DFT results

wurtzite GaN doped with 8.33% Cr on the cation sites, stress-free, one quasi-random Ga44Cr4N48 cell, single domain by r2SCAN (remark: not checked against measurements; the gap is narrow, which makes responses unsure) → elastic modulus C11 325 GPa, elastic modulus C12 156 GPa, elastic modulus C13 103 GPa, elastic modulus C33 374 GPa, elastic modulus C44 81 GPa
wurtzite Al0.67Sc0.33N with Ca on 8.33% of the cation sites and Ti on 8.33% of the cation sites, stress-free, one quasi-random Al24Sc16Ti4Ca4N48 cell, single domain by PBEsol (remark: not checked against measurements) → elastic modulus C11 259 GPa, elastic modulus C12 152 GPa, elastic modulus C13 129 GPa, elastic modulus C33 130 GPa, elastic modulus C44 95 GPa
GaN (wurtzite), Be content 16.7% and Ge content 16.7% of cation sites, stress-free, one quasi-random Ga32Be8Ge8N48 cell, single domain by PBEsol (remark: not checked against measurements) → elastic modulus C11 347 GPa, elastic modulus C12 119 GPa, elastic modulus C13 88 GPa, elastic modulus C33 383 GPa, elastic modulus C44 96 GPa
ZrO2:Nd (Pca2₁, 6.25% cation-site substitution, 1.56% of O sites vacant for charge balance), (111) film at +2% biaxial strain, one quasi-random Zr30Nd2O63 cell, single domain, axis 1 the long one and 3 along the polarization as counted from fluorite by PBEsol (remark: not checked against measurements) → elastic modulus C11 268 GPa, elastic modulus C22 333 GPa, elastic modulus C33 334 GPa, elastic modulus C23 104 GPa, elastic modulus C13 77 GPa, elastic modulus C12 96 GPa